Q: What does r²SCAN shifted to the HSE06 gap give for Ba2Cu2CoO2S2 (I4/mmm)?
A: The n∞ is 2.41, the ε_inf is 5.81, the 589 nm refractive index is 2.56, the Δn(λ → ∞) is 0.022, the birefringence (λ = 589 nm) is 0.017 and the photon energy at which the direct absorption coefficient reaches 1 μm⁻¹ is 2.44 eV.

Q: What does r²SCAN+rVV10 shifted to the HSE06 gap give for K3Er2YSe6 (No. 12)?
A: The n∞ is 2.27, the ε_inf is 5.14, the 589 nm refractive index is 2.40, the Δn(λ → ∞) is 0.117, the birefringence (λ = 589 nm) is 0.159 and the Abbe value is 12.

In the lab, BaCrO4 (hashemite, Pnma) shows a refractive index of 1.96 (at 589 nm, orthorhombic).
Q: What does r²SCAN shifted to the HSE06 gap give for barium chromate (No. 63)?
A: The n∞ is 1.91, the ε_inf is 3.67, the 589 nm refractive index is 1.98, the Δn(λ → ∞) is 0.077, the birefringence (λ = 589 nm) is 0.086 and the Abbe value is 20.

Task: estimate the r²SCAN+U+rVV10 shifted to the HSE06 gap result for TlCaFeCl5 (No. 15).
Answer: n∞ 1.77, ε_inf 3.14, 589 nm refractive index 1.81, Δn(λ → ∞) 0.037, birefringence (λ = 589 nm) 0.040 and Abbe value 32